Simulation summary

With r²SCAN, we obtain for Zr2TiO6 (C2/c) a theoretical density of 5.55 g/cm3, a ΔE vs. competing phases of 26 meV/atom and a crystal binding energy relative to isolated atoms of 7.26 eV per atom.